HSE run on rock-salt NaBr in Fm-3m finished: calculated least direct gap = 5.50 eV [experiment: band gap 7.7 eV (single crystal)]
r²SCAN+rVV10 run on tetragonal CdIn2GeSb4 in I-42m finished: bulk modulus = 47 GPa
r²SCAN+rVV10 run on monoclinic RhPd3Bi8(100) surface in P2/m finished: work function = 4.31 eV
r²SCAN run on BaCu9Ge4 in I4/mcm finished: width of the hyperbolic range of photon energy = 0.00 eV, chroma C* = 9, lightness L* = 84, redness a* = -3, yellowness b* = 8, least plasma energy over polarisations = 3.04 eV
r²SCAN run on orthorhombic YRu2SiC in Cmcm finished: bulk modulus = 195 GPa
r²SCAN0 run on orthorhombic Ca2HfO4 in Pbam finished: static dielectric constant = 15.3
G0W0@r²SCAN run on rock-salt CdTe finished: lifetime of electrons at 2 eV by G0W0 = 11.5 fs, inelastic mean free path of electrons at 2 eV by G0W0 = 13.8 nm, inelastic mean free path of electrons at 5 eV by G0W0 = 4.8 nm, lifetime of holes at 2 eV by G0W0 = 4.1 fs, inelastic mean free path of holes at 2 eV by G0W0 = 3.3 nm
r²SCAN run on CrB-type ZrAl in Cmcm finished: volume = 19.6 Å³ per atom
r²SCAN, for the best-conducting or the mean polarisation run on tetragonal ZrMoN in P4/nmm (remark: above a zero of ε1 at 1.09 eV that is too damped to count) finished: energy of the lowest plasmon for the best-conducting or the mean polarisation = 15.54 eV
r²SCAN run on triclinic YMoN2 in P-1, temperature: 300, grain: 20 finished: lattice thermal conductivity along c at 300 K by the Boltzmann equation in r2SCAN = 15.22 W/(m K)
AMSET without the carriers' screening of phonons (r²SCAN's bands fitted to HSE06's, with spin-orbit coupling) run on monoclinic Zn3TeS2 in Cc finished: share of polar phonons in the pure crystal's scattering of electrons at 300 K = 97 %, ratio of the best axis's peak power factor with electrons at 300 K by AMSET to the worst axis's at that doping = 1.0, peak power factor with electrons at 300 K by AMSET along the best axis = 2.9 μW/(cm K²), conductivity with 10¹⁹ electrons per cm³ at 300 K by AMSET = 258 S/cm, mobility with 10¹⁹ electrons per cm³ at 300 K by AMSET = 161 cm²/(V s)
r²SCAN run on monoclinic Sc5SiSe5 in Cm finished: net magnetic moment = 0.00 μB per atom